Calculated properties

gaseous ReOCl, name: chlorooxorhenium
functional: G0W0@ωB97X-D3(BJ)//ωB97X-D3(BJ)
remark: not checked against measurements
binding energy of occupied level 7 (counted from the highest, with levels of like energy grouped): 12.9 eV
binding energy of occupied level 8 (counted from the highest, with levels of like energy grouped): 13.2 eV
binding energy of occupied level 9 (counted from the highest, with levels of like energy grouped): 13.6 eV
binding energy of occupied level 10 (counted from the highest, with levels of like energy grouped): 14.2 eV
binding energy of occupied level 11 (counted from the highest, with levels of like energy grouped): 14.6 eV
binding energy of occupied level 12 (counted from the highest, with levels of like energy grouped): 15.3 eV

gaseous Mn(iPr-amd)2, name: bis(N,N'-diisopropylacetamidinato)manganese
functional: G0W0@ωB97X-D3(BJ)//ωB97X-D3(BJ)
remark: not checked against measurements
binding energy of occupied level 7 (counted from the highest, with levels of like energy grouped): 9.7 eV
binding energy of occupied level 8 (counted from the highest, with levels of like energy grouped): 10.1 eV
binding energy of occupied level 9 (counted from the highest, with levels of like energy grouped): 10.5 eV
binding energy of occupied level 10 (counted from the highest, with levels of like energy grouped): 10.5 eV
binding energy of occupied level 11 (counted from the highest, with levels of like energy grouped): 10.8 eV
binding energy of occupied level 12 (counted from the highest, with levels of like energy grouped): 10.8 eV

gaseous BCl2(OH), name: dichloro(hydroxy)borane
functional: G0W0@ωB97X-D3(BJ)//ωB97X-D3(BJ)
binding energy of occupied level 7 (counted from the highest, with levels of like energy grouped): 15.9 eV
binding energy of occupied level 8 (counted from the highest, with levels of like energy grouped): 16.9 eV

gaseous SiMe2(SiMe3), name: dimethyl(trimethylsilyl)silicon
functional: G0W0@ωB97X-D3(BJ)//ωB97X-D3(BJ)
remark: not checked against measurements
binding energy of occupied level 7 (counted from the highest, with levels of like energy grouped): 13.9 eV
binding energy of occupied level 8 (counted from the highest, with levels of like energy grouped): 14.3 eV
binding energy of occupied level 9 (counted from the highest, with levels of like energy grouped): 14.6 eV
binding energy of occupied level 10 (counted from the highest, with levels of like energy grouped): 14.8 eV
binding energy of occupied level 11 (counted from the highest, with levels of like energy grouped): 16.1 eV
binding energy of occupied level 12 (counted from the highest, with levels of like energy grouped): 16.4 eV